Calculated properties

## InPdTi, slab cut parallel to the (10-10) plane, around 8 Å in thickness
PBEsol+DMFT results
largest lasting magnetic moment of any d shell in the paramagnetic regime: 0.486 μB
maximum equal-time d-shell moment: 1.725 μB
quasiparticle mass renormalization: 1.325